Simulation summary

| compound | symmetry | system | method | remark | S at carrier concentration 1e+18 cm⁻³ and T = 900 K [μV/K] | S at carrier concentration 1e+19 cm⁻³ and T = 900 K [μV/K] | S at carrier concentration 1e+20 cm⁻³ and T = 900 K [μV/K] | S at carrier concentration 1e+21 cm⁻³ and T = 900 K [μV/K] |
|---|---|---|---|---|---|---|---|---|
| orthorhombic Rh8Zn5B4 | Cmmm | electron carriers | r²SCAN + spin-orbit coupling | The undoped crystal's own electrons and holes change the coefficient by 10 μV/K or more up to 10²¹ per cm³ at 300 K, up to 10²¹ at 600 K and up to 10²¹ at 900 K, and the second set's often at heavier doping and lower temperature too. Those values, of which some even have their sign reversed, hang on the overlap, and on giving electrons and holes the same relaxation time. r2SCAN can close a real gap | 9 | 9 | 9 | 10 |